Simulation summary

At the r²SCAN+SOC level, n-type carriers in SrCa₂N₂ (No. 164) shows a peak relaxation-time-normalized power factor at room temperature with S at least 100 μV K⁻¹ in absolute value of 21 ×10¹⁰ W/(m K² s). According to HSE06+SOC, holes in Ag5ScF8 (C2) (remark: The holes are so heavy that they may hop rather than move in bands, which the calculation assumes) has a maximum power factor divided by relaxation time at room temperature of 3.7 ×10¹⁰ W/(m K² s), a maximum power factor divided by relaxation time at 600 K of 3.7 ×10¹⁰ W/(m K² s) and a maximum power factor divided by relaxation time at 900 K of 3.6 ×10¹⁰ W/(m K² s). According to HSE06+SOC, electrons in MgGaAlTe3Se (P1) has a peak relaxation-time-normalized power factor at room temperature with S at least 100 μV K⁻¹ in absolute value of 4.0 ×10¹⁰ W/(m K² s) and a peak relaxation-time-normalized power factor at 600 K with S at least 100 μV K⁻¹ in absolute value of 16 ×10¹⁰ W/(m K² s). At the HSE06+SOC level, n-type carriers in YAlTeO₆ (No. 163) shows a peak relaxation-time-normalized power factor at room temperature with S at least 100 μV K⁻¹ in absolute value of 2.9 ×10¹⁰ W/(m K² s) and a peak relaxation-time-normalized power factor at 600 K with S at least 100 μV K⁻¹ in absolute value of 19 ×10¹⁰ W/(m K² s). At the r²SCAN+SOC level, electrons in Cu2BeGeTe4 (I-4) (remark: The undoped crystal's own electrons and holes change the coefficient by 10 μV/K or more up to 10¹⁹ per cm³ at 300 K, up to 10¹⁹ at 600 K and up to 10²⁰ at 900 K, and the second set's often at heavier doping and lower temperature too. Those values hang on the gap, and on giving electrons and holes the same relaxation time. r2SCAN usually makes a gap too narrow. HSE06 gives these bands a gap of 0.52 eV) shows a peak relaxation-time-normalized power factor at room temperature with S at least 100 μV K⁻¹ in absolute value of 3.9 ×10¹⁰ W/(m K² s) and a peak relaxation-time-normalized power factor at 600 K with S at least 100 μV K⁻¹ in absolute value of 15 ×10¹⁰ W/(m K² s). According to HSE06+SOC, n-type carriers in BaGaH₅ (No. 4) has a maximum power factor divided by relaxation time at room temperature of 8.7 ×10¹⁰ W/(m K² s), a maximum power factor divided by relaxation time at 600 K of 20 ×10¹⁰ W/(m K² s) and a maximum power factor divided by relaxation time at 900 K of 33 ×10¹⁰ W/(m K² s). At the r²SCAN+SOC level, positive charge carriers (holes) in ordered MgTe₀.₅S₀.₅ (No. 122) shows a maximum power factor divided by relaxation time at room temperature of 13 ×10¹⁰ W/(m K² s), a maximum power factor divided by relaxation time at 600 K of 22 ×10¹⁰ W/(m K² s) and a maximum power factor divided by relaxation time at 900 K of 26 ×10¹⁰ W/(m K² s). At the HSE06+SOC level, positive charge carriers (holes) in AgAuTe₄ (No. 13) shows a maximum power factor divided by relaxation time at room temperature of 12 ×10¹⁰ W/(m K² s), a maximum power factor divided by relaxation time at 600 K of 34 ×10¹⁰ W/(m K² s) and a maximum power factor divided by relaxation time at 900 K of 63 ×10¹⁰ W/(m K² s).